AlIn3PAs3/AlGaAsSb (cation first, ε = +0.95% in AlGaAsSb) was studied in GGA-PBEsol, where its absolute value of the barrier strain equals 0.427 %.